First-principles data

Crystal  Case  Functional  Remark  Result
clean silicon (001) 2×1 surface under an equibiaxial in-plane strain of −3.0%  reaction Te (adatom) + Si (top layer) → Te (top layer) + Si (adatom) (incorporation of an adatom), 2.22 nm² simulation cell  RPBE//r2SCAN+rVV10  not checked against measurements  energy of incorporation, negative when favorable 0.33 eV
otherwise bare Si(001)-2×1 surface with a full top layer of As atoms  reaction S (adatom) + As (top layer) → S (top layer) + As (adatom) (incorporation of an adatom), 2.36 nm² simulation cell  r2SCAN+rVV10  not checked against measurements; includes a rearrangement of the surface  energy of incorporation, negative when favorable 0.61 eV
clean silicon (001) 2×1 surface under an equibiaxial in-plane strain of −3.0%  reaction N (adatom) + Si (top layer) → N (top layer) + Si (adatom) (incorporation of an adatom), 2.22 nm² simulation cell  RPBE//r2SCAN+rVV10  not checked against measurements  energy of incorporation, negative when favorable -0.86 eV
clean AlAs(110)  reaction Sn (adatom) + Al (top layer) → Sn (top layer) + Al (adatom) (incorporation of an adatom), 1.36 nm² cell  HSE06-D3(BJ)//r2SCAN+rVV10  not checked against measurements  E_inc, negative when favourable 0.29 eV